Calculations on orthorhombic Ca$_4$Cu$_3$Ga (Pmm2) with r2SCAN yield a plasma frequency ω$_p$ of 3.79 eV, a Fermi velocity v$_F$ (rms) of 4.64 ×10⁵ m/s, an interconnect figure of merit ρλ of 17.4 ×10⁻¹⁶ Ω m², a ħω_p,min of 2.90 eV, a largest principal plasma frequency of 4.53 eV and a ρ$_{0λ}$ along the best axis of 12.9 ×10⁻¹⁶ Ω m².
Calculations on orthorhombic Ta$_7$Mo$_5$ (Cmmm) with r2SCAN yield a plasma frequency ω$_p$ of 6.52 eV, a Fermi velocity v$_F$ (rms) of 6.05 ×10⁵ m/s, an interconnect figure of merit ρλ of 7.56 ×10⁻¹⁶ Ω m², a ħω_p,min of 5.21 eV, a largest principal plasma frequency of 7.17 eV and a ρ$_{0λ}$ along the best axis of 6.15 ×10⁻¹⁶ Ω m².
Calculations on trigonal NaCaNi (P$\bar{3}$m1) with r2SCAN yield a plasma frequency ω$_p$ of 4.19 eV, a Fermi velocity v$_F$ (rms) of 6.17 ×10⁵ m/s, an interconnect figure of merit ρλ of 19.1 ×10⁻¹⁶ Ω m², a ħω_p,min of 3.51 eV, a largest principal plasma frequency of 4.50 eV and a ρ$_{0λ}$ along the best axis of 16.4 ×10⁻¹⁶ Ω m².
With r²SCAN+rVV10, we obtain for monoclinic ZrSbS$_4$ (C2/m) a plasma frequency ω$_p$ of 2.90 eV, a Fermi velocity v$_F$ (rms) of 4.82 ×10⁵ m/s, an interconnect figure of merit ρλ of 31.4 ×10⁻¹⁶ Ω m², a ħω_p,min of 1.05 eV, a largest principal plasma frequency of 4.02 eV and a ρ$_{0λ}$ along the best axis of 18.7 ×10⁻¹⁶ Ω m².